Within B2GP-PLYP-D3(BJ)//ωB97X-D3(BJ), the gas-phase dissociative ionization e⁻ + GaH2(OMe) → GaH2 + OCH3⁺ (rearranged) + 2 e⁻ (remark: not checked against measurements) is found to have a thermochemical threshold Eth(0 K) of 11.25 eV.

Within rev-vdW-DF2//r2SCAN+rVV10, the removal of one surface atom as SiH(g) on initially unpassivated silicon (111), 2×2 adatom model with rest atoms, after adsorbing 3.9 hydrogen atoms per nm² (1.53 nm^2 surface supercell) (remark: not checked against measurements; an upper bound) is found to have a removal energy at the easiest site found, with any ligands taken from the surface of 4.79 eV.

Within rev-vdW-DF2, the reaction Al(N(CH3)2)2(Me-amd)* → Al(N(CH3)2)(Me-amd)* + N(CH3)2* on Al-terminated θ-CuAl2(001) (Me-amd: N,N'-dimethylacetamidinate) is found to have a r(Al···N) of the scissile bond in the transition structure of 2.96 Å, a ν_imag of the transition state (magnitude, slab frozen) of 72 cm^-1, a net atomic Bader charges summed over the adsorbate in the transition state of -0.99 e and a ZPVE correction to the forward barrier height of 0.03 eV.

Within RPBE ΔSCF on r2SCAN+rVV10 geometries, an N atom (bonded to 2 H and C, and to Cu of the surface) of intact adsorbed BuNH2 on adsorbate-free Cu (111) facet (surface coverage 1.14 nm⁻²) (remark: its lab check passed, but had no case like this) is found to have a N 1s BE (vs. EF, one-point calibration to experiment) of 399.78 eV.

Within LAK on r2SCAN geometries, a Ga atom (bonded to 5 O; 3.82 Å from the defect) at an O vacancy (charge +2; the missing O was bonded to 2 In, 1 Ga and 1 Zn; nearest metals Ga at 2.2 Å, Zn at 2.4 Å, In at 2.4 Å, In at 3.0 Å and Zn at 3.4 Å) in amorphous-phase InGaZnO4 (remark: such values missed their lab check; a learned potential made the glass) is found to have a ⁷¹Ga QCC (C_Q) of 16.1 MHz.

the reactant complex of the gas-phase oxidative addition Rh(acac) + NH3 → RhH(acac)(NH2) (triplet; acac: acetylacetonate) was studied in ωB97X-D3(BJ), where its r_N–H (bond cleaved in the reaction) equals 1.02 Å, its Mayer bond order of the reaction's scissile N–H bond equals 0.97, its d(Rh–N) for the bond formed by the reaction equals 2.17 Å, its Rh-N Mayer bond order (bond formed by the reaction) equals 0.41, its d(Rh–H) for the bond formed by the reaction equals 2.58 Å and its Rh-H Mayer bond order (bond formed by the reaction) equals 0.00.

free-standing 1T-PtSe2 monolayer with N at the Se site was studied in r2SCAN+rVV10 (remark: not checked against measurements), where its uncharged-defect formation energy (μ from N2 gas and solid Se) equals 3.19 eV.

Within r2SCAN+rVV10, the reaction Mo(NMe2)4 → Mo(NMe2)3* + NMe2* (Mo(NMe2)4 = tetrakis(dimethylamido)molybdenum) at a full inhibitor layer of bis(dimethylamino)dimethylsilane (bound by SiMe2(NMe2)2 → SiC4H12N* + C2H6N*; 1.3 per nm²) on bare (110) face of tungsten (simulation cell cross-section 1.48 nm²) (remark: not checked against measurements; a product has no bond to the surface, and might desorb; the inhibitors move aside, over an unknown barrier) is found to have a reaction energy with the products still adsorbed, referenced to the separated reactants of 0.65 eV.

Within HSE06 on r2SCAN geometries, an O atom (bonded to 2 Ga and 1 Zn; 3.27 Å from the defect) at an O vacancy holding two H (charge 0; as two H on metals; the missing O was bonded to 2 Ga and 1 Zn; nearest metals Ga at 1.8 Å, Zn at 1.9 Å, Ga at 2.2 Å, Zn at 3.2 Å and Ga at 3.2 Å) in amorphous Ga-Zn oxide (Ga:Zn = 1:1) (remark: such values missed their lab check; a learned potential made the glass) is found to have a ¹⁷O NMR quadrupolar coupling parameter C_Q of 5.10 MHz.

The Ge_Si defect in C54 titanium disilicide (space group Fddd) was studied in r2SCAN meta-GGA (remark: not checked against measurements), where its relaxation volume equals 2.8 Å3, its biaxial strain coefficient of the formation energy, (001) plane, tensile strain positive equals -45 meV/% and its ∂E_form/∂ε for [100] uniaxial loading with free lateral relaxation, tensile strain positive equals -21 meV/%.

Pt3NaB (space group P6/mmm) (r2SCAN-relaxed structure) was studied in PBEsol + Boltzmann transport with a constant mean free path (remark: the same calculation in r2SCAN missed its lab check; a component's sign depends on the scattering that is assumed), where its ordinary Hall coefficient for B ∥ a and ωcτ ≪ 1 at 295 K (RH < 0 for electrons) equals -1.59 ×10⁻¹⁰ m³/C, its ordinary Hall coefficient R0 in the low-field limit (T = 295 K, H ∥ c, negative for electrons) equals 1.54 ×10⁻¹⁰ m³/C and its ordinary Hall coefficient R0 in the weak-field limit at 295 K, averaged over directions (negative for electron-like carriers) equals -0.544 ×10⁻¹⁰ m³/C.

Within PBEsol + Boltzmann transport with a constant mean free path, OsTiP (space group P-62m) (r2SCAN-relaxed structure) (remark: the same calculation in r2SCAN missed its lab check; so anisotropic that a polycrystal's value can lie far from the mean) is found to have an effective carrier density derived from the magnitude of the averaged Hall coefficient at 295 K of 1.79 ×10²² cm⁻³ and a μH/λ at 295 K (mean free path λ in nm) of 2.34 cm² V⁻¹ s⁻¹.

wurtzite AlN with Mg on 16.7% of the cation sites and Ta on 8.33% of the cation sites (stress-free, one quasi-random Al36Mg8Ta4N48 cell) was studied in HSE06 hybrid DFT (remark: the same calculation in r2SCAN+rVV10 missed its lab check), where its in-plane optical dielectric constant (perpendicular to c) equals 4.43 and its extraordinary component of the high-frequency dielectric tensor, E ∥ c equals 4.66.

SiH(SiH3)2-SiH3 + H2O (aqueous Si–Si cleavage assisted by H2NCH2CH2NH2, Si cluster model) (3 extra explicit H2O, [etchant] = 1 M, associative pathway) was studied in PBE0-D3(BJ)/SMD//B3LYP-D4 (remark: this method missed its lab check), where its Gibbs free energy of the reactant complex relative to the separated reactants at 25 °C equals 24.5 kJ mol⁻¹, its Gibbs free energy of the first transition state (Si-O bond formation) relative to the separated reactants at 25 °C equals 70.9 kJ mol⁻¹, its Gibbs free energy of the first intermediate (adduct) relative to the separated reactants at 25 °C equals 58.3 kJ mol⁻¹, its relative Gibbs free energy of transition state 2 at 25 °C (Si–Si bond cleavage and H transfer, separated reactants taken as zero) equals 70.4 kJ mol⁻¹, its relative Gibbs energy ΔG of INT2 (bond cleaved, incoming group bound to the central atom, 25 °C, separated reactants as zero) equals 64.1 kJ mol⁻¹ and its ΔG(TS3, H transfer) vs. separated reactants at 25 °C equals 72.6 kJ mol⁻¹.

(cyclopentadienyl)indium adsorbed on clean TiN (100) facet (10 Pa gas pressure, 1.16 nm² cell) was studied in transition-state theory on r2SCAN+rVV10 (remark: not checked against measurements; its electronic state is in doubt), where its log10(equilibrium coverage) of the molecularly adsorbed species at 250 °C, as a fraction of sites and with reactions neglected equals -5.3.

The reaction Si-CH3 + NH3 → Si-NH2 + CH4 of one molecule with one Si-CH3 bond in porous organosilicate glass (SiCOH) with two methyl groups to three Si (modelled as Si27C18O45H54) (at one 1.84 Å bond picked for a low transition state and for a low product, with the attacked Si bonded to 3 O and 1 C, and the leaving C to 3 H and 1 Si at angles of 111°, 111° and 111° to the bond) was studied in r2SCAN+rVV10 (remark: barely checked against measurements; the glass is a bond-switching model; probably about 0.2 eV too low, to judge by coupled cluster on molecules), where its E(TS) − E(free molecule) − E(empty glass) equals 1.93 eV and its barrier to reaction from the molecule's energetically most favourable state beside the bond equals 2.32 eV.

pseudomorphic Fe on graphene was studied in r2SCAN+rVV10 (remark: this method missed its lab check on wetting), where its energy change per atom on transferring metal from its unstrained bulk to monolayer 1 (negative when it wets) equals 1.65 eV, its film growth energy per atom for monolayer 2, referenced to the relaxed bulk metal equals 0.16 eV, its film growth energy per atom for monolayer 3, referenced to the relaxed bulk metal equals 0.12 eV, its first-monolayer wetting energy per unit area relative to the bulk metal (negative = wetting) equals 5.08 J/m^2 and its binding energy per atom of the first monolayer relative to free atoms (positive = bound) equals 3.23 eV.

Within PBEsol ΔSCF on r2SCAN+rVV10 geometries, a C atom (bonded to H and 2 C, and to Ni of the surface; one of 2 alike) of intact adsorbed thiophene on clean (110)-oriented NiAl surface (surface coverage 1.08 nm⁻²) (remark: its lab check passed, but had no case like this) is found to have a C 1s BE (vs. EF, one-point calibration to experiment) of 284.53 eV.

Within HSE06 (partly with r2SCAN force constants) + T-matrix and Boltzmann transport, Nb on In's site in bixbyite In2O3 (space group Ia-3) (C2-symmetric In site, charge +2, no free-carrier scattering, 1e20 defects/cm³) (remark: the same calculation in r2SCAN missed its lab check on dopants that give free carriers; the defect's scattering is probably a little low) is found to have a κph at room temperature for a 20 nm phonon-boundary scattering length of 3.49 W/m·K, a κph at room temperature for a 100 nm phonon-boundary scattering length of 5.67 W/m·K and a κph at room temperature for a 1000 nm phonon-boundary scattering length of 9.41 W/m·K.

Within HSE06 hybrid DFT, a peroxide defect formed by hole self-trapping (charge state +2) in amorphous In-Ga-Zn-O (In:Ga:Zn = 1:3:6) (at most a few Å from an O site at E_VBM, starting coordination 3 × Zn (r = 1.87, 1.91, 1.92 Å), μe at the CBM, vs. the perfect film) (remark: a learned potential made the glass; not checked against measurements, and a related check on crystals missed; one site in one model) is found to have an energy of formation for charge state +2 of 4.24 eV.

Within PBE0-D3(BJ), gaseous Si(SiCl3)(NMe2)3 is found to have an electric dipole moment of 3.87 D, an E(HOMO) of -6.21 eV, a theoretical H-L gap of 5.82 eV, a ZPE of 670.8 kJ mol⁻¹, a S°(298 K) of 632 J/(mol K) and a harmonic frequency of the strongest IR band of 2994 cm^-1.

gaseous ZnEtI⁻ (doublet, anion of: ethyliodozinc) was studied in ωB97X-D3(BJ), where its zero-point energy EZP equals 1.743 eV.

Within r2SCAN+rVV10, wurtzite Al0.67Sc0.33N:Ge with 6.25% cation-site substitution and 2.08% of cation sites vacant for charge compensation (cell and ions relaxed to zero stress, single Al28Sc16Ge3N48 SQS cell) (remark: not checked against measurements) is found to have a cell length a of 3.268 Å and a lattice parameter c of 5.001 Å.

Within PBE0-D3(BJ)//ωB97X-D3(BJ), the gas-phase dissociative ionization e⁻ + Ta(NtBu)(OH)3 → Ta(NtBu)(OH)2⁺ + OH + 2 e⁻ (remark: not checked against measurements) is found to have a thermochemical threshold Eth(0 K) of 12.16 eV.